LAK on r2SCAN geometries gives an In atom (bonded to 5 O at 2.11 to 2.26 Å) in amorphous In-Ga-Zn-O (In:Ga:Zn = 3:1:1) (defect-free, melt-quenched sample 6) (remark: such values missed their lab check, which had only other elements; a learned potential made the glass) a nuclear quadrupole interaction constant C_Q(¹¹⁵In) of 321 MHz.

DFT-r2SCAN predicts that an In atom (bonded to 6 O; 3.87 Å from the defect) at an O vacancy with one H 6.8 Å away (charge +1; as H on metal; the missing O was bonded to 2 In, 1 Ga and 1 Zn; the metals nearest to the vacant site are Zn at 1.9 Å, In at 1.9 Å, Ga at 2.3 Å, In at 2.5 Å and In at 3.4 Å) in amorphous In-Ga-Zn oxide (In:Ga:Zn = 3:2:1) (remark: such values missed their lab check, which had only other elements; a learned potential made the glass; includes a lasting rearrangement of the glass) has a nuclear quadrupole interaction constant C_Q(¹¹⁵In) of -228 MHz and a quadrupolar asymmetry parameter ηQ of 0.10.

HSE06 on r2SCAN geometries gives an In atom (bonded to 6 O; 2.61 Å from the defect) at interstitial H (charge +1; as a hydroxyl; nearest metals In at 2.6 Å, In at 2.7 Å, In at 2.8 Å, In at 2.9 Å and In at 3.0 Å) in amorphous In-Zn-O with In:Zn = 5:1 (remark: such values missed their lab check, which had only other elements; a learned potential made the glass) a nuclear quadrupole interaction constant C_Q(¹¹⁵In) of 256 MHz.

LAK on r2SCAN geometries predicts that an In atom (bonded to 6 O; 3.67 Å from the defect) at an O vacancy with one H 3.3 Å away (charge -1; as H on metal; the missing O was bonded to 3 In and 1 Zn; the metals nearest to the vacant site are In at 1.8 Å, In at 1.9 Å, In at 2.0 Å, In at 3.4 Å and In at 3.5 Å) in amorphous In-Zn oxide (In:Zn = 2:1) (remark: such values missed their lab check, which had only other elements; a learned potential made the glass; metals trap two of the electrons, and in HSE06 such forms are almost never as stable as charge +1) has a nuclear quadrupole interaction constant C_Q(¹¹⁵In) of -304 MHz.

HSE06 on r2SCAN geometries gives an In atom (bonded to 7 O; 3.69 Å from the defect) at an O vacancy (charge 0; the missing O was bonded to 1 In and 2 Ga; nearest metals Ga at 1.1 Å, Ga at 1.7 Å, In at 2.6 Å, In at 3.0 Å and Zn at 3.3 Å) in amorphous In-Ga-Zn oxide (In:Ga:Zn = 2:1:1) (remark: such values missed their lab check, which had only other elements; a learned potential made the glass) a nuclear quadrupole interaction constant C_Q(¹¹⁵In) of 239 MHz.

LAK on r2SCAN geometries predicts that an In atom (bonded to 6 O; to 5 O without the defect; 2.69 Å from the defect) at interstitial H (charge -1; as a hydroxyl; nearest metals In at 2.7 Å, In at 2.9 Å, Ga at 3.1 Å, Ga at 3.2 Å and In at 3.2 Å) in amorphous In-Ga-Zn-O (In:Ga:Zn = 1:2:1) (remark: such values missed their lab check, which had only other elements; a learned potential made the glass; metals trap two of the electrons, and in HSE06 such forms are almost never as stable as charge +1; includes a lasting rearrangement of the glass) has a nuclear quadrupole interaction constant C_Q(¹¹⁵In) of -157 MHz.

LAK on r2SCAN geometries predicts that an In atom (bonded to 4 O and 1 H; to 4 O without the defect; 1.87 Å from the defect) at an O vacancy holding two H (charge +2; as one H on metal and a hydroxyl; the missing O was bonded to 2 In and 1 Ga; nearest metals Ga at 1.8 Å, In at 2.1 Å, In at 2.5 Å, Ga at 2.9 Å and Zn at 3.1 Å) in amorphous In-Ga-Zn-O (In:Ga:Zn = 2:3:1) (remark: such values missed their lab check, which had only other elements; a learned potential made the glass) has a nuclear quadrupole interaction constant C_Q(¹¹⁵In) of -389 MHz.

LAK on r2SCAN geometries predicts that an In atom (bonded to 5 O at 2.10 to 2.19 Å) in amorphous In-Ga-Zn-O (In:Ga:Zn = 2:1:3) (defect-free, melt-quenched sample 7) (remark: such values missed their lab check, which had only other elements; a learned potential made the glass) has a nuclear quadrupole interaction constant C_Q(¹¹⁵In) of 257 MHz.

HSE06 on r2SCAN geometries predicts that an In atom (bonded to 6 O; 3.91 Å from the defect) at an O vacancy holding one H (charge -1; as H on metal; the missing O was bonded to 2 In and 2 Zn; nearest metals In at 1.7 Å, In at 2.0 Å, Zn at 2.3 Å, Zn at 2.9 Å and Ga at 3.6 Å) in amorphous In-Ga-Zn-O (In:Ga:Zn = 5:1:3) (remark: such values missed their lab check, which had only other elements; a learned potential made the glass; it may ionize in a larger cell; metals trap two of the electrons, and in HSE06 such forms are almost never as stable as charge +1) has a nuclear quadrupole interaction constant C_Q(¹¹⁵In) of -217 MHz.

HSE06 on r2SCAN geometries predicts that an In atom (bonded to 6 O; 3.02 Å from the defect) at an O vacancy holding one H (charge -1; as H on metal; the missing O was bonded to 3 In and 1 Ga; nearest metals Ga at 1.5 Å, In at 2.4 Å, In at 2.4 Å, In at 2.5 Å and Ga at 3.6 Å) in amorphous In-Ga oxide (In:Ga = 1:1) (remark: such values missed their lab check, which had only other elements; a learned potential made the glass; it may ionize in a larger cell; metals trap two of the electrons, and in HSE06 such forms are almost never as stable as charge +1) has a nuclear quadrupole interaction constant C_Q(¹¹⁵In) of 215 MHz.

HSE06 on r2SCAN geometries predicts that an In atom (with a share of the trapped electrons; neighbours O at 2.13, 2.16, 2.20 and 2.43 Å; nearest metal Zn at 2.80 Å; 2.62 Å from the defect) at interstitial H (charge -1; as a hydroxyl; nearest metals Zn at 2.3 Å, Zn at 2.4 Å, Ga at 2.6 Å, In at 2.6 Å and In at 3.0 Å) in amorphous In-Ga-Zn oxide (In:Ga:Zn = 1:3:2) (remark: such values missed their lab check, which had only other elements; a learned potential made the glass; metals trap two of the electrons, and in HSE06 such forms are almost never as stable as charge +1) has a nuclear quadrupole interaction constant C_Q(¹¹⁵In) of -210 MHz and a quadrupolar asymmetry parameter ηQ of 0.79.

DFT-r2SCAN gives an In atom (bonded to 5 O; 2.83 Å from the defect) at an O vacancy (charge +2; the missing O was bonded to 3 In; nearest metals In at 2.4 Å, In at 2.6 Å, In at 2.8 Å, In at 2.8 Å and Ga at 2.9 Å) in amorphous In-Ga-O with In:Ga = 3:1 (remark: such values missed their lab check, which had only other elements; a learned potential made the glass) a nuclear quadrupole interaction constant C_Q(¹¹⁵In) of 192 MHz and a quadrupolar asymmetry parameter ηQ of 0.86.

DFT-r2SCAN predicts that an In atom (bonded to 5 O and 1 H; to 5 O without the defect; 1.88 Å from the defect) at an O vacancy with one H 2.3 Å away (charge -1; as H on metal; the missing O was bonded to 1 Ga and 3 Zn; the metals nearest to the vacant site are Ga at 1.5 Å, Zn at 1.7 Å, Zn at 1.7 Å, Zn at 2.6 Å and In at 3.4 Å) in amorphous In-Ga-Zn oxide (In:Ga:Zn = 1:3:6) (remark: such values missed their lab check, which had only other elements; a learned potential made the glass; metals trap two of the electrons, and in HSE06 such forms are almost never as stable as charge +1) has a nuclear quadrupole interaction constant C_Q(¹¹⁵In) of -103 MHz and a quadrupolar asymmetry parameter ηQ of 0.81.

LAK on r2SCAN geometries predicts that an In atom (bonded to 5 O and 1 H; to 6 O without the defect; 1.87 Å from the defect) at an O vacancy holding one H (charge +1; as H on metal; the missing O was bonded to 1 In, 1 Ga and 1 Zn; nearest metals Ga at 1.9 Å, In at 2.1 Å, Zn at 2.2 Å, Ga at 3.5 Å and Zn at 3.6 Å) in amorphous In-Ga-Zn oxide (In:Ga:Zn = 1:4:1) (remark: such values missed their lab check, which had only other elements; a learned potential made the glass) has a nuclear quadrupole interaction constant C_Q(¹¹⁵In) of 166 MHz.

DFT-r2SCAN gives an In atom (bonded to 5 O; 3.57 Å from the defect) at an O vacancy with one H 2.4 Å away (charge -1; as H on metal; the missing O was bonded to 1 Ga and 2 Zn; the metals nearest to the vacant site are Zn at 1.5 Å, Ga at 1.6 Å, Zn at 1.6 Å, Zn at 3.5 Å and Ga at 3.6 Å) in amorphous InGaZnO₄ with a low mass density of 5.24 g cm⁻³ (remark: such values missed their lab check, which had only other elements; a learned potential made the glass; metals trap two of the electrons, and in HSE06 such forms are almost never as stable as charge +1) a nuclear quadrupole interaction constant C_Q(¹¹⁵In) of 212 MHz and a quadrupolar asymmetry parameter ηQ of 0.18.

LAK on r2SCAN geometries gives an In atom (bonded to 6 O; to 5 O without the defect; 2.70 Å from the defect) at interstitial H (charge +1; as a hydroxyl; nearest metals Ga at 2.4 Å, In at 2.6 Å, Ga at 2.7 Å, In at 2.7 Å and Ga at 2.8 Å) in amorphous In-Ga-O with In:Ga = 2:1 (remark: such values missed their lab check, which had only other elements; a learned potential made the glass) a nuclear quadrupole interaction constant C_Q(¹¹⁵In) of 300 MHz.